Computed values

Crystal, Symmetry, System, Theory, Remark, Result
a-Ga-Zn-O (cation ratio Ga:Zn = 5:1), -, "O atom (bonded to 3 Ga; 2.86 Å from the defect) at an O vacancy holding one H (charge +1; as H on metal; the missing O was bonded to 2 Ga and 1 Zn; nearest metals Ga at 1.6 Å, Zn at 2.3 Å, Ga at 2.8 Å, Ga at 2.8 Å and Ga at 3.2 Å)", DFT-r2SCAN, "not checked against measurements; a learned potential made the glass; without the cell's charged background, about 0.2 eV higher per unit of positive charge; with the core hole its sign may differ", initial-state O 1s binding-energy shift (relative to its element's mean in the defect-free film) 0.42 eV; initial-state O 1s binding-energy shift (relative to the same atom without the defect) -0.07 eV
tetragonal (P4mm) PbZr0.5Ti0.5O3(001) sandwiched between short-circuited Al(001) electrodes, -, "16 cation planes thick, ending in (Zr,Ti)O2 below and PbO above, ordered alloy, fcc Al strained to fit the film, abrupt single-domain model, polarized toward the top interface, planes counted from the interface that the polarization points away from", r²SCAN+rVV10, not checked against measurements; an electrode reconstructed, mean cation Bader charge in cation plane 1 2.34 e; mean cation Bader charge in cation plane 2 1.38 e; mean cation Bader charge in cation plane 3 2.44 e; mean cation Bader charge in cation plane 4 1.39 e; mean cation Bader charge in cation plane 5 2.45 e; mean cation Bader charge in cation plane 6 1.39 e
"Si(100)-(2×1), with one OH and one H on each dimer, and every OH on the same side of the row", -, "reacted HCHO (inserted into a surface Si-Si bond), coverage 0.85 per nm²", r²SCAN on r²SCAN+rVV10 geometries, "the surface is metastable, as it has a lower form; other products may be lower", shift of the vacuum level by the adsorbate (relative to the adsorbate-free surface) -0.11 eV
"H atom transfer from adsorbed CH3N(CH2)CH2CH2N(CH3)CH3 to the Al-terminated Ni2Al3(10-11) surface, leaving CH3N(CH)CH2CH2N(CH3)CH3*", -, -, r²SCAN+rVV10//rev-vdW-DF2, not checked against measurements, reaction energy (each species adsorbed separately) 0.13 eV
hexagonal gallium mononitride, -, "hydrogen–tin complex (H_i–Sn_Ga), net magnetization 1 μB (q = +1), 0 μB (q = 0), metastable geometry for q = +1", HISS, "one charge is never the lowest (negative U); such barriers missed their lab check, and real ones can be far lower", classical capture barrier from the configuration-coordinate curves (electron capture at charge +1) 0.28 eV; Marcus capture barrier (electron capture at charge +1) 0.49 eV; classical capture barrier from the configuration-coordinate curves (hole capture at charge 0) 0.15 eV; Marcus capture barrier (hole capture at charge 0) 0.03 eV
amorphous In-Zn oxide (In:Zn = 1:5), -, "In atom (bonded to 5 O at 2.09 to 2.18 Å), defect-free, quenched sample 5", DFT-r2SCAN, "such values missed their lab check, which had only other elements; a learned potential made the glass", quadrupole coupling C_Q of ¹¹⁵In 199 MHz; field-gradient asymmetry η 0.65
surface reaction SiH2CH3_ads → CH3_ads + SiH2_ads over Pt(111), -, -, harmonic transition-state theory on r²SCAN+rVV10//rev-vdW-DF2, "the same calculation in rev-vdW-DF2 missed its lab check on barriers; the path may rise further; only an estimate, as no saddle converged; further bonds break past the saddle", "log10 of the forward rate constant in s⁻¹ (200 °C) 11.8; log10 of the forward rate constant in s⁻¹ (300 °C) 11.8; log10 of the forward rate constant in s⁻¹ (400 °C) 11.8; log10 of the backward rate constant in s⁻¹ (300 °C, per site at unit coverages) 6.0"
Ge on Si's site near the interface of pseudomorphic Si0.75Ge0.25 on Si(001), -, "7.5 Å into the Si from interface 1, at a site bonded to 4 Si, Fermi level at the VBM of Si0.75Ge0.25, against Ge and Si", DFT-HSE06, one site in one model; not checked against measurements, formation energy (charge 0) 0.04 eV
gas-phase dissociation Nb(NMe2)3⁺ → Nb(NMe2)2 + NMe2⁺ (rearranged), -, -, ωB97M-V//ωB97X-D3(BJ), not checked against measurements, dissociation energy at 0 K 4.03 eV
amorphous InGaZnO_x (In/Ga/Zn molar ratio 1/2/1), -, metal with a share of the trapped electrons at interstitial H (charge -1; with two electrons trapped on metals), LAK on r²SCAN geometries, such values missed their lab check; a learned potential made the glass; some sites may ionize in a larger cell; some sites include a lasting rearrangement of the glass; most sites are probably less stable than at charge +1, size of the quadrupole coupling C_Q of ⁶⁷Zn (mean over 10 sites where that is Zn) 23.8 MHz; size of the quadrupole coupling C_Q of ⁶⁷Zn (lowest of 10 sites where that is Zn) 14.2 MHz; size of the quadrupole coupling C_Q of ⁶⁷Zn (highest of 10 sites where that is Zn) 36.0 MHz; scatter (1σ) of the size of the quadrupole coupling C_Q of ⁶⁷Zn (over 10 sites where that is Zn) 7.8 MHz
amorphous InGaZnO_x (In/Ga/Zn molar ratio 3/1/1), -, "O atom (bonded to 4 In; 2.95 Å from the defect) at an O vacancy (charge +2; the missing O was bonded to 2 In, 1 Ga and 1 Zn; nearest metals Zn at 2.3 Å, In at 2.5 Å, In at 2.7 Å, Ga at 2.9 Å and In at 3.1 Å)", DFT-r2SCAN, such values missed their lab check; a learned potential made the glass, quadrupole coupling C_Q of ¹⁷O 1.82 MHz; field-gradient asymmetry η 0.56
zinc-blende GaP, F-43m, "As on P's site next to a vacancy of P, in the lowest form on its migration path", DFT-r2SCAN, a rival form or path lies close; not checked against measurements, "lowest principal value of the elastic dipole (positive if it expands the crystal) (charge -1, Fermi level at the valence band top) -14.2 eV; middle principal value of the elastic dipole (positive if it expands the crystal) (charge -1, Fermi level at the valence band top) -14.0 eV; highest principal value of the elastic dipole (positive if it expands the crystal) (charge -1, Fermi level at the valence band top) 1.8 eV"
"InP (110) surface, otherwise clean", -, "reaction SH* → S* + H* (decomposition of an adsorbed fragment; the group's H moves to a surface P atom that is three or more bonds from its site, and its S atom bonds to a surface In atom that is two bonds from its site) at two bonded surface atoms (In-SH and P-H), surface cell area 1.47 nm²", HSE06-D3(BJ)//r²SCAN+rVV10, not checked against measurements, "reaction energy 0.52 eV; reaction energy (to the product, at the best site found) 0.43 eV"
"aqueous GeH(SiH3)2-OH + H3PO4 reaction (Ge–O cleavage, SiGe cluster model)", -, "3 extra explicit H2O, [etchant] = 1 M, associative pathway", ωB97M-V/SMD//B3LYP-D4, this method missed its lab check, gas-phase electronic part of the Gibbs energy barrier at 25 °C -65.3 kJ/mol; continuum solvation part of the Gibbs energy barrier at 25 °C 50.0 kJ/mol; zero-point part of the Gibbs energy barrier at 25 °C 1.4 kJ/mol; thermal enthalpy part of the Gibbs energy barrier at 25 °C -0.2 kJ/mol; entropic (-TΔS) part of the Gibbs energy barrier at 25 °C 55.0 kJ/mol
Mg_Zr substitutional defect in amorphous Cu50Zr50, -, site-averaged, DFT-r2SCAN, this method missed its lab check; a learned potential made the glass; only 1 site gave a value; sites were chosen for an easy hop of the host's atom, activation energy of the vacancy hop relative to Zr's own (barrier difference less binding) 0.16 eV
amorphous In-Zn oxide (In:Zn = 1:1), -, "O atom (bonded to 2 In and 1 Zn; to 3 In and 1 Zn without the defect; 1.64 Å from the defect) at interstitial H (charge -1; as a hydroxyl; nearest metals In at 2.6 Å, Zn at 2.6 Å, In at 2.6 Å, In at 2.9 Å and Zn at 2.9 Å)", LAK on r²SCAN geometries, "such values missed their lab check; a learned potential made the glass; metals trap two of the electrons, and in HSE06 such forms are almost never as stable as charge +1; includes a lasting rearrangement of the glass", quadrupole coupling C_Q of ¹⁷O 2.06 MHz
SiO2 on Si0.5Ge0.5(001) strained to the silicon lattice, -, "Si dangling bond (backed by two Si and one Ge, a centre of the Pb family) near the interface, 0.9 Å into the Si0.5Ge0.5 from interface 1, total charge 0, reaction: Si-F + H2O → Si-OH + HF", DFT-HSE06, one path at one site in one model; not checked against measurements, reverse barrier 0.97 eV
MoO2Br2* dissociation into MoOBr2* and O* on the Si-terminated (112) surface of tetragonal MoSi2 with 6.5 preadsorbed Br atoms per nm², -, 1.24 nm² surface supercell, r²SCAN+rVV10//rev-vdW-DF2, the same calculation in rev-vdW-DF2 missed its lab check on clean surfaces' barriers; the layer has a lower arrangement that the search missed; the saddle has no imaginary mode on a rigid slab; the surface itself rearranges, "energy of the transition state relative to the gas-phase reactant -1.06 eV; energy of the transition state less that on the clean surface, both relative to the gas 2.26 eV"
the aqueous cleavage of the Ti-O bond of Ti(OH)3-OTi(OH)3 (a cluster model of TiO2) by F⁻, -, "3 further explicit waters, etchant at 1 mol/L, a path on which the metal first binds the new group", ωB97M-V/C-PCM//B3LYP-D4, "this method missed its lab check; includes the metal's uptake of water; the metal may hold too few waters; forms with a further bridge, which can be much lower, were left out", "Gibbs energy of the first transition state relative to the separated reactants (Ti-F forms, 25 °C) -3.2 kJ/mol; Gibbs energy of the second transition state relative to the separated reactants (Ti-O breaks, 25 °C) 20.8 kJ/mol; Gibbs energy of the product complex relative to the separated reactants (25 °C) -7.5 kJ/mol"
alpha-quartz silicon(IV) oxide, -, "vacancy–carbon complex (Vac_O–C_Si), net magnetization 0 μB (q = 0), 1 μB (q = -1), metastable geometry for q = 0", HSE06 + one-dimensional multiphonon theory, "it has rearranged away from the named sites; such values missed their lab check badly, and real capture can be far faster", direct multiphonon capture cross-section at 300 K (electron capture at charge 0) 1.1e-18 cm²; direct multiphonon capture cross-section at 150 K (electron capture at charge 0) 7.5e-19 cm²; direct multiphonon capture cross-section at 450 K (electron capture at charge 0) 1.7e-18 cm²; direct multiphonon capture coefficient at 300 K (electron capture at charge 0) 1.9e-11 cm³/s; activation energy of the capture cross-section near 300 K (electron capture at charge 0) 0.02 eV
reaction Ir(MeCp)(cod)* → Ir(MeCp)* + cod* on Ir(111) precovered with 7.4 O per nm², -, "1.61 nm² cell, cod: 1,5-cyclooctadiene", RPBE//rev-vdW-DF2, "includes a transfer of charge that depends on the cell, and is probably overstated; DFT didn't follow the whole path; the reactant is unbound in this method, so this means little", activation barrier from the adsorbed reactant 2.08 eV
near-interface Ge vacancy in SiO2/Si0.75Ge0.25(110) (Si0.75Ge0.25 pseudomorphic to Si), -, "2.8 Å inside the Si0.75Ge0.25 layer from interface no. 1, 4-fold Si coordination", TASK, one site in one model; one charge is only metastable; a nearby site is lower; a lower state of another sort isn't counted; includes a wider rearrangement of the stack; not converged with the cell's size; the same calculation in HSE06 missed its lab check, transition level above valence band of Si0.75Ge0.25 (+1/0) -0.79 eV
NO adsorbed on Al/Ru-terminated RuAl(110), -, -, detailed balance with unit sticking on RPBE//rev-vdW-DF2, the same calculation in rev-vdW-DF2 missed its lab check on binding energies, log10 of the desorption rate constant in s⁻¹ (200 °C) -8.9; log10 of the desorption rate constant in s⁻¹ (300 °C) -4.6; log10 of the desorption rate constant in s⁻¹ (400 °C) -1.6
gas-phase dissociative ionization e⁻ + Al(NMe2)3 → Al(NMe2)2 + NMe2⁺ (rearranged) + 2 e⁻, -, -, PBE0-D3(BJ)//ωB97X-D3(BJ), not checked against measurements, thermochemical threshold energy at 0 K 9.63 eV
added Ge atom in a-Ta39Al14N47, -, "initially placed in the largest voids and relaxed, averaged over sites", DFT-r2SCAN, a learned potential made the glass, Bader charge of Ge (at rest) -0.37 e; Bader volume of Ge (at rest) 17.7 Å³; magnetic moment of Ge (at rest) 0 μB; distance from Ge to its nearest atom (at rest) 2.22 Å
otherwise H-passivated Ge(001)-2×1 surface, -, "reaction SiHCl3(g) → SiHCl2* + Cl* (dissociative adsorption; SiHCl2 goes to the Ge atom and Cl to the Ga atom) at the two atoms of one dimer (bare Ge and bare Ga), surface cell area 2.56 nm²", transition-state theory on HSE06-D3(BJ)//r²SCAN+rVV10, r2SCAN+rVV10 missed its lab check on barriers, "log10 of the rate of crossing the barrier in s⁻¹ (from the gas at 1 Torr, per free site, 300 °C) 0.6; log10 of the rate of crossing the barrier in s⁻¹ (from the gas at 1 Torr, per free site, 400 °C) 0.7; log10 of the rate of crossing the barrier in s⁻¹ (from the gas at 1 Torr, per free site, 500 °C) 0.8; log10 of the rate constant of crossing the barrier in s⁻¹ (from the adsorbed state, 300 °C) 6.2; log10 of the rate constant of crossing the barrier in s⁻¹ (from the adsorbed state, 400 °C) 7.1; log10 of the rate constant of crossing the barrier in s⁻¹ (from the adsorbed state, 500 °C) 7.8"
bilayer of GaSe-type GaInSe2 (Se-In-Ga-Se from the bottom) on SnSe2 in AbC BccB stacking, -, "bottom-up stacking notation, uppercase anions, strained into a commensurate 1×1 cell", HSE06 on r²SCAN+rVV10 geometries, not checked against measurements, valence band maximum relative to the vacuum above (at 0.25 of the way from Γ to K) -6.161 eV; share of the valence band maximum on layer 1 from the bottom 22 %; share of the valence band maximum on layer 2 from the bottom 78 %; conduction band minimum relative to the vacuum above (at M) -4.829 eV; share of the conduction band minimum on layer 1 from the bottom 98 %; share of the conduction band minimum on layer 2 from the bottom 2 %
pristine NiSi(010) in the Pnma setting with b as the smallest lattice parameter, -, "surface Ni atom (bonded to 4 Si, and to S of the adsorbate; 0.2 Å above the adsorbate-free surface's top heavy atom) beside intact adsorbed SO2, at a coverage of 0.89/nm²", r²SCAN+rVV10, "the thin slab distorts; the surface is metastable, as it has a lower form", shortest bond length Ni-Si 2.22 Å; longest bond length Ni-Si 2.42 Å; bond length Ni-S (to the adsorbate) 2.30 Å
bare (010)-oriented β-Ga2O3 surface, -, "surface O atom (bonded to H and 2 Ga; level with the adsorbate-free surface's top heavy atom) beside reacted HBr (split into Br (on Ga) and H (on O)), at a coverage of 0.73/nm²", r²SCAN ΔSCF on r²SCAN+rVV10 geometries, "its lab check passed, but had no case like this; the surface is metastable, as it has a lower form; other products may be lower", "core-level O 1s binding energy (from the vacuum level of the adsorbate-free surface, calibrated to one measured line) 538.64 eV; core-level O 1s binding-energy shift (relative to the substrate's own line) 2.29 eV; initial-state part of the O 1s shift (relative to the substrate's own line) 1.44 eV; final-state (screening) part of the O 1s shift (relative to the substrate's own line) 0.85 eV"
excess fluorine atom in a-Ru72B28, -, "in one cell, at the highest saddle of the easiest endless path, with nearby atoms B 1.89, Ru 2.11, Ru 2.22, Ru 2.27, Ru 2.28 Å away, without zero-point energy", DFT-r2SCAN, not checked against measurements; for H in metallic glasses such barriers are mostly above the measured ones; a learned potential made the glass, "activation energy of permeation (per atom, from F2 gas) 1.52 eV"
interstitial H near the interface of amorphous Al2O3 on ZnO(11-20), -, "5.5 Å deep on the ZnO side of interface 1, q = +1 bonds to 1 O, q = -1 bonds to 3 Zn", DFT-HSE06, one site in one model; a metastable level; this method missed its lab check, transition level above valence band of ZnO (0/-1) 2.05 eV; transition level below conduction band of ZnO (0/-1) 0.47 eV; transition level above valence band of amorphous Al2O3 (0/-1) 1.82 eV; transition level below conduction band of amorphous Al2O3 (0/-1) 3.62 eV
alpha-aluminum(III) oxide, -, "tantalum-for-aluminum substitution, charge 0, spin 1, about C3 symmetry, nucleus: Al with 6 O at 1.84 to 1.97 Å, 2.85 Å from the atom with the most spin, mean of 3 alike", PBEsol on HSE06 geometries, -, quadrupole coupling eQVzz/h of ²⁷Al -2.09 MHz; net spin on the atom (in its Voronoi cell) 0.009 electrons